Simulation summary

RbNaO in R-3m, no. 166
functional: PET-OMat-S (machine-learned potential)
Hill-averaged shear modulus G<sub>H</sub>: 8.03 GPa
Young's modulus (Voigt–Reuss–Hill average): 20.58 GPa
C<sub>11</sub>: 38.51 GPa
C<sub>12</sub>: 9.93 GPa
C<sub>13</sub>: 8.90 GPa
C<sub>33</sub>: 18.28 GPa

TiNi<sub>5</sub>Al<sub>4</sub> in P4/mmm, no. 123, using the ScNi<sub>5</sub>Al<sub>4</sub> cell parameters
functional: DFT (r2SCAN)
avg. NN distance r<sub>NN</sub>: 2.515 Å
mean distance d<sub>avg</sub> of the 14 nearest atoms from the Ti site: 2.763 Å

La<sub>4</sub>Al<sub>3</sub>GaO<sub>12</sub> in P-1, no. 2
functional: DFT (PBEsol)
remark: without LO-TO splitting
top zone-centre optical mode: 741 1/cm

LuZrPd2Sb2 in P-3m1
functional: PBEsol+DMFT
highest long-lived on-site d-electron moment in the paramagnetic (PM) phase: 0.003 Bohr magnetons
largest instantaneous d-electron local moment: 0.706 Bohr magnetons
effective mass enhancement: 1.008

LaPdCuZn in R3m, no. 160, -3.6% biaxial strain in (11-20), no Poisson relaxation
functional: DFT (r2SCAN)
remark: doubtful: two programs disagree under PBEsol
elastic strain energy: 30.87 meV per atom

L12 NbRu3 in Pm-3m, -1.6% biaxial strain in the (111) plane
functional: r2SCAN+rVV10
near-Fermi-level density of states (DOS, window half-width ≈ 0.2 eV): 1.010 states/eV per atom
average band velocity magnitude at E<sub>F</sub>: 5.214 10⁵ m/s
elastic strain energy: 14.71 meV per atom
mean biaxial stress (tension positive): -10.48 GPa

SrPdO<sub>3</sub> in C2/m, no. 12, +2% (010) biaxial strain
functional: DFT (PBEsol)
lowest optical-branch frequency at the BZ center (negative for an imaginary mode): 34.98 1/cm
mean clamped-ion dielectric constant: 5.957
polarization-averaged long-wavelength refractive index: 2.441

Y<sub>2</sub>Co<sub>3</sub>RuP<sub>4</sub> in C222, no. 21
functional: DFT (PBEsol)
formation energy: -1.1 eV atom⁻¹

LaAuO<sub>2</sub> in R-3m, no. 166, +1.5% biaxial strain in (0001), no Poisson relaxation
functional: TASK
theoretical E<sub>gap</sub>: 3.7 eV

WAlO<sub>4</sub> in Cmmm, no. 65
functional: DFT-LDA
near-Fermi-level density of states (DOS, window half-width ≈ 0.2 eV): 0.220 states/eV per atom

Cu<sub>2</sub>SiS<sub>3</sub> in Cmc2<sub>1</sub>, no. 36, uniaxial strain ε = +1% along [100]
functional: r2SCAN+rVV10
elastic strain energy: 0.572 meV per atom
longitudinal stress in uniaxial tension (+) or compression (−): 1.074 GPa

ZrSSe in Pnma, no. 62
functional: GW (G0W0 from r2SCAN)
theoretical E<sub>g</sub> (direct): 1.504 eV